First-principles data

| Compound | Symmetry | System | Theory | Remark | Result |
|---|---|---|---|---|---|
| InRuI6 | C2 | two-dimensional structure, number of layers: 1 | N12-SX | - | net spin moment 0.12 μB/atom |
| PbLi2K2O4 | C2/m | V_Li (q = 0), cell size N_atoms = 27 | AM05 | - | net spin magnetic moment per cell 1 μB; largest single-site spin moment (m_max) 0.529 μB |
| LaZn4 | Cmcm | neutral Zn vacancy (site 1 of 3), 30-atom cell | DFT-PBEsol | - | near-Fermi-level density of states (DOS, window half-width ≈ 0.4 eV) 0.646 states/eV per atom |
| IrSr3O6 | P2_1/c | - | DFT-HSE06 | not the ground state | theoretical maximum bandgap in the neighbourhood of the Fermi energy 1.681 eV; theoretical highest occupied to lowest unoccupied eigenvalue gap 1.681 eV; largest single-site spin moment (m_max) 1.486 μB |
| Hf2SrBa2O7 | I4/mmm | Sr_Hf (q = 0), cell size N_atoms = 24 | DFT-r2SCAN | - | average outward relaxation of the first-neighbor shell around the defect 0.148 Å; max. displacement of host atoms 0.342 Å |
| Pb3Sn2STe4 | Imm2 | - | mBJ | - | strong-absorption edge at α = 10 × 10⁴ cm⁻¹ 1.323 eV; R at 589 nm 59.11 %; refractive index at a wavelength of 589 nm 5.000; optical extinction coefficient at a wavelength of 589 nm 3.593; refractive index at a wavelength of 193 nm 1.231; optical extinction coefficient at a wavelength of 193 nm 1.715 |
| CuPdHf | P4/mmm | (110) face, d_slab = 9.5 Å | DFT-r2SCAN | - | near-Fermi-level density of states (DOS, window half-width ≈ 0.2 eV) 0.501 states/eV per atom |
| AgPd5Sc4 | P4/mmm | (110) face, d_slab = 7.0 Å | DFT-r2SCAN | - | average nearest-neighbor distance ⟨d_NN⟩ 2.730 Å; height difference between the highest and lowest nuclei in the film 4.719 Å; min. internuclear distance 2.642 Å |
| Zn2Rb2OS2 | C2/m | V_Zn (q = 0), cell size N_atoms = 28 | DFT-PBEsol | doubtful: the moment doesn't fit the electron count, so bands are partly filled on this k-mesh | net spin magnetic moment per cell 1.31 μB; largest single-site spin moment (m_max) 0.364 μB |
| Ag7Pd2Ca3 | C2/m | V_Pd (q = 0), cell size N_atoms = 36 | DFT-r2SCAN | - | near-Fermi-level density of states (DOS, window half-width ≈ 0.4 eV) 0.394 states/eV per atom |
| PbSr2B3P3O15 | C2 | - | DFT-HSE06 | - | formation enthalpy -2.65 eV atom⁻¹ |
| BaMgPtGe2 | I-4m2 | (100) surface, 8.8 Å film | DFT-r2SCAN | - | theoretical electronic band gap 0.00 eV |